Computed values

r²SCAN run on amorphous Si36Se55Te9 (remark: a learned potential made the glass) finished: low-frequency dielectric constant = 6.710